AlSb (F-43m, No. 216), PKA on the Al sublattice, one 9.95 eV recoil event along [0.27 -0.77 1] in a 144-atom cell at 0 K, 4-fold coordinated by Sb, launched 48° from the vector to a bonded neighbour, initial line of flight passing 1.1 Å from the Al atom 4.2 Å ahead; r2SCAN molecular dynamics; distance of the struck atom from its site (at 3.98 fs) 0.33 Å; distance of the struck atom from its site (at 5.34 fs) 0.45 Å; distance of the struck atom from its site (at 8.13 fs) 0.67 Å; distance of the struck atom from its site (at 11.05 fs) 0.89 Å; distance of the struck atom from its site (at 17.32 fs) 1.33 Å; distance of the struck atom from its site (at 23.91 fs) 1.76 Å
BN, PKA on the N sublattice, hexagonal BN structure, atom with 3 B neighbours, 192 atoms at 0 K, lattice from r2SCAN+rVV10, recoil direction [-0.1 -0.52 0.62 1] (77° from a bond), passing 1.2 Å from the B atom 3.0 Å along the path, one run with a 24.8 eV recoil; r2SCAN molecular dynamics; distance of the struck atom from its site (at 2.43 fs) 0.45 Å; distance of the struck atom from its site (at 3.66 fs) 0.66 Å; distance of the struck atom from its site (at 5.54 fs) 0.98 Å; distance of the struck atom from its site (at 8.2 fs) 1.39 Å; distance of the struck atom from its site (at 11.98 fs) 1.88 Å; distance of the struck atom from its site (at 17.67 fs) 2.42 Å
HfO2, PKA on the O sublattice, 192-atom baddeleyite supercell (monoclinic, a < b < c, β = 99°) at 0 K, recoiling atom bonded to 3 Hf, launched along [0.28 -0.91 -1] 45° away from a bonded-neighbour direction, passing the O atom 2.5 Å ahead at 0.3 Å, one trajectory, recoil energy 39.1 eV; r2SCAN molecular dynamics (remark: the pseudopotentials are a few % off in the closest collision); distance of the struck atom from its site (at 27.53 fs) 2.39 Å; distance of the struck atom from its site (at 41.39 fs) 2.62 Å; distance of the struck atom from its site (at 61.7 fs) 2.57 Å; distance of the struck atom from its site (at 92.96 fs) 1.63 Å; distance of the struck atom from its site (at 140.1 fs) 0.31 Å; distance of the struck atom from its site (at 209.31 fs) 0.14 Å
InGaZnO4, PKA on the O sublattice, layered, Ga/Zn-ordered structure, axes b < a < c, bonded to 2 Ga and 2 Zn, 182-atom cell at 0 K, kicked about 3° off the line of one of its bonds, towards that neighbour, 3° from pointing at a bonded neighbour, 82° from the c axis, on a line that passes 0.1 Å from the Ga atom 1.9 Å ahead, one trajectory after a recoil of 35.7 eV; r2SCAN molecular dynamics (remark: may be off, as a trajectory didn't conserve energy well); distance of the struck atom from its site (at 2.71 fs) 0.55 Å; distance of the struck atom from its site (at 3.82 fs) 0.73 Å; distance of the struck atom from its site (at 5.68 fs) 0.87 Å; distance of the struck atom from its site (at 8.64 fs) 0.63 Å; distance of the struck atom from its site (at 12.76 fs) 0.25 Å; distance of the struck atom from its site (at 18.51 fs) 0.76 Å
MoS2, PKA on the S sublattice, 2H, PKA with 3 Mo neighbours, 150 atoms, T = 0 K, r2SCAN+rVV10 lattice, direction [-1 0.04 0.96 0.42], 4° from the closest bond vector, passing 0.2 Å from the Mo atom 2.4 Å ahead, one run with E_PKA = 24.8 eV; r2SCAN molecular dynamics; distance of the struck atom from its site (at 3.71 fs) 0.45 Å; distance of the struck atom from its site (at 5.69 fs) 0.67 Å; distance of the struck atom from its site (at 7.98 fs) 0.88 Å; distance of the struck atom from its site (at 12.42 fs) 1.01 Å; distance of the struck atom from its site (at 18.01 fs) 0.74 Å; distance of the struck atom from its site (at 26.3 fs) 0.27 Å
Si2N2O, PKA on the Si sublattice, sinoite structure, c < b < a, PKA bonded to 3 N and 1 O, 200-atom cell, 0 K, recoil along [-1 0.3 -0.33], 23° from the nearest bond direction, impact parameter 0.6 Å to the O atom 1.5 Å ahead, single trajectory at E_PKA = 32.6 eV; r2SCAN molecular dynamics; distance of the struck atom from its site (at 37.58 fs) 2.11 Å; distance of the struck atom from its site (at 55.86 fs) 2.43 Å; distance of the struck atom from its site (at 82.77 fs) 2.77 Å; distance of the struck atom from its site (at 124.73 fs) 3.03 Å; distance of the struck atom from its site (at 185.21 fs) 2.90 Å; distance of the struck atom from its site (at 276.43 fs) 2.81 Å